Calculated properties

Calculations on Ga1 O3 Y1 (100) (space group C2/c, no. 15) (terminated by Ga over O and 2 O, from the bulk band edges) with r2SCAN yield an electron affinity of 3.79 eV.

Calculations on a substitutional lithium impurity at the calcium site in Ca2 H1 Na1 O9 Si3 (space group P1̄, no. 2) (Wyckoff 2i, x = 0.36, y = 0.42, z = 0.15, growth conditions giving the defect its lowest formation energy) with r²SCAN with HSE06 band edges (remark: further charges may be stable) yield a formation energy with Fermi level in mid gap of 0.31 eV.